DFT results

- chalcopyrite CdGeP2: DFT (r2SCAN) lowest optical phonon at the zone centre (negative if imaginary) 64.75 cm⁻¹
- ScPtCuIn (space group F-43m): BEEF-vdW lowest optical phonon at the zone centre (negative if imaginary) 81.94 cm⁻¹